Formula	Space group	Functional	Remark	Mixing enthalpy with respect to P4mm SrTaNO<sub>2</sub> and P4mm BaTaNO<sub>2</sub> [meV/atom]
tetragonal ordered Ba<sub>0.5</sub>Sr<sub>0.5</sub>TaNO<sub>2</sub>	I4mm	r2SCAN+D3(BJ)-ATM	doubtful: the cell and its end members may not have kept one structure	5.767